BaIn2O4 (R-3m), with the lattice vectors of BaBi2O4 by r2SCAN+D3(BJ) (remark: doubtful) => hole effective mass mh* harmonically averaged over directions 2.983 m₀